DFT results

## NiZn2Al6 (space group P-62m)
r²SCAN results
electronic density of states near the Fermi level (within about 0.2 eV): 0.278 states/eV per atom

## BaZnAlSi2 (space group I-4m2)
r2SCAN+SOC results
electronic density of states near the Fermi level (within about 0.2 eV): 0.376 states/eV per atom

## barium zinc bismuth antimonide (BaZnBiSb) (space group No. 139)
HSE06 results
electronic density of states near the Fermi level (within about 0.2 eV): 0.132 states/eV per atom

## Y-Au-Ga compound Y3Au4Ga2 (space group No. 12)
PBEsol results
electronic density of states near the Fermi level (within about 0.2 eV): 0.488 states/eV per atom
modulus of rigidity (Hill average): 43.30 GPa
E_VRH: 113.9 GPa
polycrystalline Poisson's ratio ν (Hill average): 0.316
longitudinal sound velocity v_l (polycrystalline): 3.852 km/s
transverse elastic wave velocity in the polycrystal: 2.000 km/s

## Sr-Tl compound SrTl3, film, in (111) orientation,, about 8 Å thick, with Ca for the outermost Sr
HSEsol results
remark: doubtful: the k-mesh, or the interpolation on it, may be too coarse
electronic density of states near the Fermi level (within about 0.2 eV): 0.629 states/eV per atom

## Sc-Hf-Ir-Co compound ScHfIrCo (space group No. 216)
PBEsol results
electronic density of states near the Fermi level (within about 0.2 eV): 0.573 states/eV per atom
mean carrier speed at the Fermi energy: 3.684 10⁵ m/s
spin polarization near the Fermi level: 12.98 %
modulus of rigidity (Hill average): 68.20 GPa
E_VRH: 180.9 GPa
elastic tensor component C11: 249.5 GPa

## nickel phosphorus triselenide (space group No. 148), two-dimensional crystal, 1 layer
optB88-vdW results
remark: not the ground state
electronic density of states near the Fermi level (within about 0.2 eV): 0.422 states/eV per atom
spin polarization near the Fermi level: -14.18 %
maximum atom-resolved spin moment: 1.091 μ_B

## ytterbium platinum boride (YbPt2B) (space group No. 180), (11-20) surface, 6.2 Å film
r2SCAN+SOC results
remark: doubtful
electronic density of states near the Fermi level (within about 0.2 eV): 3.888 states/eV per atom

## MgYAl (space group P-62m), (10-10) surface, 6.3 Å film
r²SCAN results
electronic density of states near the Fermi level (within about 0.2 eV): 0.983 states/eV per atom

## francium arsenide (Fr3As) (space group No. 194), (0001) surface, 17.0 Å film
r²SCAN results
electronic density of states near the Fermi level (within about 0.2 eV): 0.683 states/eV per atom

## Y-Sc-Cu compound YScCu2 (space group No. 123), (110) surface, 4.7 Å film
r2SCAN+SOC results
remark: doubtful
electronic density of states near the Fermi level (within about 0.2 eV): 1.011 states/eV per atom

## calcium lanthanum oxide (CaLa2O2) (space group No. 139), (101) surface, 12.0 Å film
PBEsol results
electronic density of states near the Fermi level (within about 0.2 eV): 0.991 states/eV per atom

## Ir2LaGeSi (100) (space group No. 107), 8.3 Å film
HSE06 results
electronic density of states near the Fermi level (within about 0.2 eV): 0.284 states/eV per atom

## Ca-Sc-Pt-Ga compound CaScPt2Ga2 (space group No. 164), (11-20) surface, 8.7 Å film
r²SCAN results
electronic density of states near the Fermi level (within about 0.2 eV): 0.620 states/eV per atom

## Ag-Cu-Al compound Ag2CuAl2 (space group No. 160), (11-20) surface, 8.6 Å film
r2SCAN+rVV10 results
electronic density of states near the Fermi level (within about 0.2 eV): 0.331 states/eV per atom

## Y-Pt-Au-Zn compound Y3Pt2AuZn3, film, in (10-10) orientation,, about 13 Å thick, with La for the outermost Y
rMGGAC results
electronic density of states near the Fermi level (within about 0.2 eV): 0.713 states/eV per atom